Within DFT-r2SCAN, BaIrZnIn (R3m) is found to have a volume of 26.2 Å³/atom.
LiSr$_2$AuO$_4$ (P4/mmm) was studied in optB86b-vdW, where its volume equals 14.0 Å³/atom.
SrCaBiBr (R3m) was studied in DFT-PBEsol, where its volume equals 34.1 Å³/atom.
Cs$_2$Mg$_2$PAs (P4mm) was studied in DFT-PBEsol, where its bulk modulus equals 22 GPa.
Within PBEsol+D3(BJ), Hg$_2$SiSeS$_3$ (P1) is found to have a hole mass (harmonic mean over directions) of 0.740 m_e.
TiAu$_5$ (Cmmm) (at a pressure of 15 GPa) was studied in CHGNet 0.3.0 (machine-learned potential), where its volume equals 16.2 Å³/atom.
Within DFT (LDA), MgK$_2$ZnH$_2$F$_4$ (I4/mmm) is found to have a highest zone-centre vibration of the computed cell of 1773 cm⁻¹.
Within DFT (LDA), CsZnAgSe$_2$ (Cmme) is found to have a formation energy of -0.70 eV/atom.
KAlSi (P-6m2) was studied in GAM, where its elastic Debye temperature equals 387.3 K.
Within rVV10, BiTe$_2$ (C2/m) is found to have a volume of 36.4 Å³/atom.
Within DFT-r2SCAN, Y$_6$Hg$_2$AlIn$_3$ (I4mm) is found to have a density of 7.032 g/cm³, a mean distance to the nearest neighbour of 3.205 Å, a lattice constant a of 5.213 Å, a lattice constant c of 22.70 Å and a mean distance from the Hg site to its 8 nearest neighbours of 3.196 Å.
Within DFT-PBEsol, TiCuPtAl (F-43m) is found to have a density of states within about 0.2 eV of the Fermi level of 0.411 states/eV per atom, a mean Fermi velocity of 2.603 10⁵ m/s, a shear modulus (Hill average) of 44.20 GPa, a Young's modulus (Hill average) of 122.5 GPa and a Poisson's ratio (Hill average) of 0.386.